GFN1-xTB (tight binding) run on SnGe4Si in P3m1, #156, -2.25% biaxial strain in the (11-20) plane finished: softest optical mode frequency at q = 0 (negative if unstable) = 30.69 cm^-1
DFT-PBEsol run on MgCdSn2O6 in Pmn21 finished: electron effective mass = 0.21 m0
DFT-PBE run on GeSiO4 in C2, #5, +0.75% biaxial strain in the (001) plane finished: electron effective mass = 0.59 m0
GLLB-SC run on Mg2Cd4S3Se3 in P3m1, #156 finished: calculated energy gap = 2.18 eV